Computed values

In6NP4As (P3m1), under 1 GPa pressure
functional: PET-OMat-S (machine-learned potential)
remark: without LO-TO splitting
highest-frequency Γ mode without LO–TO splitting: 478 cm-1

Hf4PdAl (I422)
functional: DFT-HSE06
DOS near EF (about ±0.2 eV): 0.800 states/eV per atom

Fr2MoOBr5 (I4mm)
functional: DFT-HSE06
calculated density: 4.683 g cm⁻³
nearest-neighbor distance averaged over all atoms: 2.681 Å
cell parameter a: 7.821 Å
c-axis length: 11.10 Å
Br-site bond distance averaged over the first neighbor shell: 2.597 Å

3R-ZnIn2S4
functional: HSEsol
calculated minimum vertical band gap: 1.078 eV
expt.: band gap = 2.86 eV (300 K, direct, allowed, optical)

Ge7C (Amm2), biaxially strained by +0.8% in the (001) plane
functional: DFT-PBEsol
remark: without LO-TO splitting
highest-frequency Γ mode without LO–TO splitting: 519 cm-1

ScAg5 (P4/mmm)
functional: PET-OMat-S (machine-learned potential)
formation enthalpy: -0.11 eV/atom

Cd2SnSiAs4 (I-42m), [100] axis strained uniaxially by +3.6%
functional: MACE-MPA-0 (machine-learned potential)
cell volume per atom: 27.4 A^3/atom

ε-TiO, biaxially strained by -0.8% in the (10-10) plane
functional: PET-MAD-S 1.6 (machine-learned potential)
lowest zone-centre optic mode frequency (negative when imaginary): 278.0 cm-1

BI3 (P6_3/m), under 6 GPa pressure
functional: HSE06+D3
relative volume variation: -34.80 %

HfZnNi (I4mm)
functional: DFT-HSE06
calculated band gap Eg: 0.00 eV

Pb2Cd3SSe4 (Imm2)
functional: DFT-PBEsol
calculated density: 6.997 g cm⁻³
nearest-neighbor distance averaged over all atoms: 2.677 Å
cell parameter a: 4.313 Å
lattice parameter b: 27.40 Å
c-axis length: 4.416 Å
mean distance d_avg of the 4 nearest atoms from the Pb site: 2.993 Å

Cd3SSe2 (Cmc2_1)
functional: DFT-r2SCAN
formation enthalpy: -0.78 eV/atom

V2InN (P6_3/mmc), in the Ti2InN lattice
functional: DFT-r2SCAN
remark: doubtful
300 K lattice-scattering resistivity in the basal plane: 118.0 μΩ·cm
300 K lattice-scattering resistivity along c: 203.6 μΩ·cm
electron-phonon coupling parameter: 1.580
electronic mean free path ℓ at room temperature: 0.956 nm

Y2CrN (R-3m)
functional: HSE12s
cell volume per atom: 21.0 A^3/atom

NiAg5 (Cmmm), -0.75% biaxial strain in the (001) plane
functional: DFT-r2SCAN
lowest zone-centre optic mode frequency (negative when imaginary): 96.27 cm-1

Mo4Rh3Pt (Fmm2)
functional: DFT-PBEsol
lowest zone-centre optic mode frequency (negative when imaginary): 104.1 cm-1
electron-phonon coupling parameter: 0.375
electronic mean free path ℓ at room temperature: 8.226 nm